bare ruthenium(0001), reaction Ru(chd)(CO)3 → C9H7O3Ru* + H* (by C-H scission; Ru(chd)(CO)3 = tricarbonyl(1,3-cyclohexadiene)ruthenium) at a full inhibitor layer of butanethiol (bound by BuSH → C4H9S* + ½ H2; 5.7 per nm²), less one molecule per cell,, A = 1.57 nm², P = 10 Pa by transition-state theory on optB88-vdW//r2SCAN+rVV10 (remark: not checked against measurements; a product has no bond to the surface, and might desorb; an unconfirmed saddle; with estimated vibrations) => log10 of the reverse rate constant in s⁻¹ at 250 °C 8.5
amorphous SiO2 with 4.1 OH per nm², reaction O-H* + SiMe2Cl2 → O-SiMe2Cl* + HCl (SiMe2Cl2 = dichlorodimethylsilane), 1.45 nm² cell, gas at 10 Pa by transition-state theory on HSE06-D3(BJ)//r2SCAN+rVV10 (remark: r2SCAN+rVV10 missed its lab check on sticking probabilities; one patch of a glass that a learned potential made; the reference surface relaxed to a lower form; the slab has a lower form) => log10 of the reverse rate constant in s⁻¹ at 250 °C 2.0, log10 of the reaction probability per impingement at T = 250 °C -8.1
bare (100) face of TiN, reaction MoF6 → MoF5* + F* at a full inhibitor layer of acetic acid (bound by AcOH → C2H3O2* + ½ H2; 5.6 per nm²), A = 1.78 nm², P = 10 Pa by transition-state theory on r2SCAN+rVV10 (remark: not checked against measurements; each molecule is taken to wait as the bound ion; from a constrained structure, not a true saddle; other bonds change too; the inhibitors move aside, over an unknown barrier; the top may be a constrained point on the way into the layer; with estimated vibrations) => log10 of the reverse rate constant in s⁻¹ at 400 °C 4.0
bare copper(111), reaction HfCp(NMe2)3 → C11H22HfN3* + H* (by C-H scission; HfCp(NMe2)3 = (cyclopentadienyl)tris(dimethylamido)hafnium) at a full inhibitor layer of butanethiol (bound by BuSH → C4H9S* + ½ H2; 6.1 per nm²), less one molecule per cell,, A = 1.48 nm², P = 10 Pa by transition-state theory on rev-vdW-DF2//r2SCAN+rVV10 (remark: not checked against measurements; a product has no bond to the surface, and might desorb; a surface atom is drawn up, over an unknown barrier; an unconfirmed saddle; with estimated vibrations) => log10 of the reverse rate constant in s⁻¹ at 250 °C 12.1
amorphous Al2O3 with 7.2 OH per nm², reaction [C2H5S2]* + MoO2Cl2 → Cl* + [C2H5S2]MoO2Cl at a full inhibitor layer of 1,2-ethanedithiol (bound by ethanedithiol + OH* → C2H5S2* + H2O; 2.7 per nm²), 1.11 nm² cell, gas at 10 Pa by transition-state theory on ωB97M-V//r2SCAN+rVV10 (remark: not checked against measurements; an unconfirmed saddle; in the adsorbed product the ligand only bridges to the surface; one patch of a glass that a learned potential made; the slab has a lower form; with estimated vibrations) => log10 of the reverse rate constant in s⁻¹ at 400 °C 6.9
a-Si3N4 slab terminated by NH2 (4.3 nm⁻²) and NH (4.3 nm⁻²), reaction APTES → SiC9H23NO3* (in which the surface's N-Si bond parts; APTES = (3-aminopropyl)triethoxysilane), A = 1.16 nm², P = 10 Pa by transition-state theory on optB88-vdW//r2SCAN+rVV10 (remark: r2SCAN+rVV10 missed its lab check on sticking probabilities; its edge-sharing tetrahedra may be unusually reactive; one patch of a glass that a learned potential made; other bonds change too; the slab has a lower form; with estimated vibrations) => log10 of the reverse rate constant in s⁻¹ at 250 °C -3.7
bare tungsten(110), reaction C2H5S* → C2H5* + S* at a full inhibitor layer of ethanethiol (bound by EtSH → C2H5S* + ½ H2; 6.1 per nm²), surface cell area 1.48 nm² by transition-state theory on optB88-vdW//r2SCAN+rVV10 (remark: r2SCAN+rVV10 missed its lab check on layers' densities and losses; other bonds change too; the products may lie far above their lowest places) => log10 of the reverse rate constant in s⁻¹ at 250 °C 5.0
hydroxylated monoclinic HfO2(-111), with 2.3 terminal OH and 2.3 bridging OH per nm², reaction O-H* + SiMe3(NMe2) → O-SiMe3* + HNMe2 (SiMe3(NMe2) = (dimethylamino)trimethylsilane), 1.31 nm² cell, gas at 10 Pa by transition-state theory on HSE06-D3(BJ)//r2SCAN+rVV10 (remark: r2SCAN+rVV10 missed its lab check on sticking probabilities; the reference surface relaxed to a lower form) => log10 of the reverse rate constant in s⁻¹ at 250 °C -1.2, log10 of the reaction probability per impingement at T = 250 °C -3.5